Calculated properties

trigonal BiLaO6Pt (space group P312); GW (G0W0 from HSE06); computed smallest direct gap 3.690 eV
tetragonal GaLa2Pd (space group P4/mmm); PET-OMat-S (machine-learned potential); shear modulus (Hill average) 19.92 GPa; Young's modulus (Hill average) 53.59 GPa; elastic constant C11 87.81 GPa; elastic constant C12 48.75 GPa; elastic constant C13 42.85 GPa; elastic constant C33 77.19 GPa